First-principles data

HoCr6Ge4 in C2 by r²SCAN (remark: 4f moments left out; the magnetic order is undecided) => magnetic moment 0.00 μB per atom
Cu2BeTiSe4 in I-4, temperature: 300 by Boltzmann equation in PET-MAD, on a structure that the potential relaxed and DFT didn't => Tr(κL)/3 at 300 K (BTE, ML interatomic potential) 3.20 W/(m K), largest principal value of the lattice thermal conductivity tensor at 300 K (machine learning interatomic potential, phonon BTE) 3.39 W/(m K), lattice thermal conductivity along the least conductive direction at 300 K (BTE, machine-learned potential) 3.11 W/(m K), κL,max/κL,min at 300 K (MLIP, BTE) 1.09, κL,avg (300 K, isotopically pure, BTE, MLIP) 3.24 W/(m K), mean relative phonon linewidth at 300 K (BTE, machine-learning potential) 1.80 %